Computed values

C2H2 adsorbed on the Al/Cu-terminated (101) surface of θ-CuAl2
functional: optB88-vdW//rev-vdW-DF2
remark: the same calculation in rev-vdW-DF2 missed its lab check
adsorption energy (negative if bound): -2.02 eV
formation energy (against CH4(g) and H2(g)): 2.41 eV

Al(N(CH3)2)2(acac) adsorbed on Al/Cu-terminated η2-CuAl(001) (axes b < c < a), acac: acetylacetonate
functional: r2SCAN+rVV10//rev-vdW-DF2
remark: the same calculation in rev-vdW-DF2 missed its lab check
adsorption energy (negative if bound): -3.38 eV
formation energy (against Al(s), CH4(g), H2O(g), NH3(g) and H2(g)): 4.51 eV

RuCl2(CO)3 adsorbed on Ru(0001) precovered with 15.7 Zn per nm², 1.02 nm² cell
functional: optB88-vdW//rev-vdW-DF2
remark: the same calculation in rev-vdW-DF2 missed its lab check on clean surfaces; it may split as it lands
adsorption energy (negative if bound): -2.31 eV

Ti(NMe2)4 adsorbed on fluorinated bixbyite In2O3(111), with 3.4 bridging F per nm², coverage 0.56 per nm², intact
functional: rev-vdW-DF2//r2SCAN+rVV10
remark: not checked against measurements; a bond of the surface opens
adsorption energy (negative if bound): -2.05 eV

CoCp2 adsorbed on θ-TaN(0001), with a full layer of NH in the places of the next N, coverage 1.12 per nm², intact
functional: vdW-DF2
remark: not checked against measurements; an idealized termination
adsorption energy (negative if bound): -0.52 eV

C2H6 on a ScSi(010) surface terminated by both Sc and Si atoms (indexed with c < a < b)
functional: RPBE//rev-vdW-DF2
remark: the same calculation in rev-vdW-DF2 missed its lab check
adsorption energy (negative if bound): 0.07 eV
formation energy (against CH4(g) and H2(g)): 0.90 eV

H2O on Mo(110) with 3.6 preadsorbed PF3 per nm², 1.12 nm² cell
functional: optB88-vdW//rev-vdW-DF2
remark: the same calculation in rev-vdW-DF2 missed its lab check on clean surfaces
adsorption energy (negative if bound): -1.06 eV
change in adsorption energy from the clean surface (positive if weaker): -0.37 eV

aniline adsorbed on AlN(0001), with three F for every four top Al atoms, coverage 1.00 per nm², intact
functional: HSE06-D3//r2SCAN+rVV10
remark: not checked against measurements; the slab has an unscreened polarization field; a bond of the surface opens
adsorption energy (negative if bound): -3.73 eV